Simulation summary

Q: What does DD-r²SCAN give for the beryllium–vacancy complex (Be_{Ga}–Va_{Sb}) in gallium(III) antimonide (most stable configuration of each charge state) (remark: not checked against measurements)?
A: The relaxation volume for q = +2, E_F at the VBM is 16.2 Å³, the trace of the relaxation volume tensor for q = +2, E_F at the CBM is 62.7 Å³, the dE_f/dε_∥ ((001) biaxial strain, tension positive, charge state +2, E_F = E_VBM) is -64 meV/%, the lowest slope of formation energy vs. tensile strain among defect orientations, uniaxial stress along [110], charge +2, Fermi level at the valence band maximum is -34 meV/% and the strain coefficient of the formation energy (tension positive) for uniaxial loading along [110] with free lateral relaxation, most positive over orientations, charge +2, Fermi level at E_V is -28 meV/%.

Task: estimate the r²SCAN molecular dynamics result for one impact of a neutral 50 eV Ar atom on Si(111):H (one H per top Si atom) after exchange of 5.2 H per nm² for F (normal incidence, aim point 0.1 Å from the highest-lying Si, line–atom distances 0.10 Å (H, 1.5 Å above top) and 0.10 Å (Si, at top), 0 K slab, depth = distance below the highest host atom, negative when above) (remark: one trajectory, not a mean).
Answer: nearest-neighbor distance of the projectile at t = 23.8 fs 1.68 Å, nearest-neighbor distance of the projectile at t = 31.4 fs 1.76 Å, nearest-neighbor distance of the projectile at t = 107 fs 2.95 Å, nearest-neighbor distance of the projectile at t = 224 fs 2.55 Å, nearest-neighbor distance of the projectile at t = 290 fs 3.42 Å and nearest-neighbor distance of the projectile at t = 345.5 fs 3.83 Å

Q: What does rev-vdW-DF2 give for the band of the antisymmetric Si-H stretch of SiH2 bonded to Cl and O (one mode per cell) at the reacting site after the step O-SiMe3* + SiH2Cl2 → O-SiH2Cl* + SiMe3Cl (earlier: SiMe3(NMe2) binds at O-H and loses NMe2 as HNMe2) on Q³ α-cristobalite SiO2(101) surface (4.9 SiOH nm⁻²) (1.6 nm² supercell) (remark: such values missed their lab check in r2SCAN+rVV10; the product may have lower forms)?
A: The harmonic normal-mode frequency is 2206 cm-1.

Q: What does DFT-r2SCAN give for Si substituting for Ru at the coincidence interface of RuAl(110) with O-terminated α-quartz SiO2(0001) (one solute atom per 1.26 nm², matched at 10:6 surface cells, rotated by 0°, SiO2 strained by 1.1% and -1%) (remark: not checked against measurements; an idealized interface, with no sites tried inside the SiO2; the partner has distorted; may not be fully relaxed; the host has moments that may be an artifact; the interface was relaxed in a higher electronic state)?
A: The impurity segregation energy at the most favourable site with respect to a substitutional lattice site in bulk RuAl (negative = exothermic) is -2.93 eV.

Task: estimate the DD-PBE0 on HSE06 geometries result for the tin–vacancy complex (Sn_{Ga}–Va_{Ga}) in monoclinic gallia (charge 0, spin 1, on the Ga site with 4 O at a mean 1.84 Å and the Ga site with 4 O at a mean 1.84 Å, about C2h symmetry, nucleus: Ga with 6 O at 1.92 to 2.08 Å, 1.98 Å from the atom with the most spin, mean of 4 alike).
Answer: C_Q(⁶⁹Ga) 12.5 MHz and net spin within the atom's Voronoi cell -0.006 electrons

Task: estimate the DFT-PBEsol result for the band of the C-H stretch of CH bonded to two C and two Ta (4 modes per cell) at the reacting site after the step RuCp2 → Ru(C5H5)* + C5H5* on bare Ta(110) (1.2 nm² cell) (remark: the product may have lower forms).
Answer: mean internuclear distance r of the bonds taking part in the stretch 1.103 Å

Q: What does r²SCAN+rVV10 give for the band of the antisymmetric Mo-C stretch of C bonded to three Mo and O (mixed with the skeletal bend at C bonded to three Mo and O; one mode per cell) at the reacting site after the step W(CO)6 → W(CO)5* + CO* on bare molybdenum (110) substrate (1.1 nm² supercell) (remark: the product may have lower forms)?
A: The mean internuclear distance r of the bonds taking part in the stretch is 2.312 Å, the Cartesian interatomic force constant along the bond is 4.7 eV/Å² and the proportion of the band due to the named motion is 60 %.

Q: What does r²SCAN ΔSCF give for a Hf atom (bonded to 4 O at 1.98 to 2.47 Å, 1 Al at 2.97 Å and 1 Ti at 3.19 Å; 3.4 Å from the defect's centre; 2.6 Å into the monoclinic HfO2(001) from the electrode's outer plane) at F on O's site (2.7 Å into the monoclinic HfO2(001) from the electrode's outer plane) in a stack of m-phase HfO2(001) contacted on both sides by Ti3AlC(001) (remark: atoms' shifts narrowly missed their lab check; one small model of the interface; atoms move off their sites; the stack's own moments are left out; without the defect, a final state screened by an electron from the metal, up to 1 eV under the poorly screened one; a final state screened by an electron from the metal, up to 1 eV under the poorly screened one; the frozen core made Hf's shifts 21% too large in test molecules)?
A: The Hf 4f CLS vs. the same atom with the defect absent is -0.37 eV.